rutile GeO2, complex formed by oxygen-site nitrogen and oxygen-site nitrogen, charge -1, C1 symmetry, local vibrational mode: the highest of 2 by HSE06 at r2SCAN's lattice (remark: its lab check passed, but had no case like this) → harm. freq. 984 cm-1
Cu in Fm-3m, Ni-P pair (Ni on Cu's site and P on Cu's site), 108-site supercell by r2SCAN (remark: this method missed its lab check on indium's pairs in Cu and Ag) → maximum binding energy among the configurations examined (attraction positive) 0.152 eV